Simulation summary

At the HSE06 hybrid DFT level, Zn3Be2S5 [Cm] shows a volume per atom of 17.5 Å3/atom.
According to HSE06 hybrid DFT, CdBeO2 [I-42d] has an E_f of -1.85 eV atom⁻¹.
According to Boltzmann equation in PET-MAD, on a structure that the potential relaxed and DFT didn't, Sr2CaBi2 [Pnma] (temperature: 300) has a direction-averaged lattice thermal conductivity at 300 K from the phonon BTE with a machine-learning interatomic potential of 0.66 W m⁻¹ K⁻¹, a highest principal lattice thermal conductivity at 300 K from the Peierls–Boltzmann equation with a machine-learned force field of 0.90 W m⁻¹ K⁻¹, a κL along the lowest-κ direction at 300 K (MLIP, BTE) of 0.50 W m⁻¹ K⁻¹, a lattice thermal conductivity anisotropy ratio κ_max/κ_min at 300 K (BTE, machine-learned potential) of 1.78, an isotropic average of κl at 300 K in the absence of isotopic disorder (MLFF-based Boltzmann transport calculation) of 0.66 W m⁻¹ K⁻¹ and a mean ratio of phonon linewidth to phonon frequency at 300 K from the Boltzmann equation with MLIP force constants of 3.20 %.
According to r2SCAN+rVV10, Cs2OTe2 [Cc] has a calculated direct gap Eg^dir of 1.23 eV.